## Ag3Li [No. 221]
DFT (PBEsol) results
formation energy from the elements: -0.14 eV/atom

## VO2, (001)-oriented film, thickness of about 7 Å, with substitution of the outermost V by Mn
DFT-LDA results
DOS within ~0.2 eV of E_F: 0.305 states/eV per atom
spin polarization near E_F: 58.07 %
maximum spin magnetic moment on a single atom: 3.481 μ_B